DFT results

* Mg$_2$SrP$_2$ in P$\bar{3}$m1, (11$\bar{2}$0) facet, t$_{film}$ = 10.7 Å: PBEsol surface energy γ 0.96 J/m²
* Hf3NbAl2 in P-3m1, (11-20) surface, 9.5 Å film: r²SCAN+D3(BJ) electron work function 4.38 eV